Computed values

r2SCAN+rVV10 predicts that CaBrCl (Pmn21) has a change of the mean refractive index with pressure of 18.41 10⁻³ per GPa, a largest stress-optic coefficient of 12.8 per TPa and a largest acousto-optic figure of merit for longitudinal sound of 11.42 10⁻¹⁵ s³/kg. DFT (r2SCAN) predicts that LiUNbO6 (P21/c) has a lattice thermal conductivity in its best direction at 300 K by the Boltzmann equation in r2SCAN of 4.10 W/(m K), a free path beyond which half of the heat is carried at 300 K by the Boltzmann equation in r2SCAN of 24.4 nm, a mean lattice thermal conductivity with one isotope of each element at 300 K by the Boltzmann equation in r2SCAN of 3.32 W/(m K) and a share of the heat-carrying phonons' scattering that is by four-phonon collisions at 300 K by the Boltzmann equation in r2SCAN of 9 %. DFT (r2SCAN) predicts that Ir2GeSi (Pmc21) has a volume of 15 Å³/atom. DFT (r2SCAN) gives HfCuSiAs (P4/nmm, No. 129) a phonon-limited resistivity at 300 K of 16 μΩ cm.